First-principles data

Crystal & Space group & Theory & Hole effective mass (harmonic mean over directions) [m_e] \\
\hline
MgGeO2 & #8 & LDA & 1.752 \\